## Mo3PdPtN [P2_13], (100) slab
r2SCAN results
surface formation energy: 2.7 J/m^2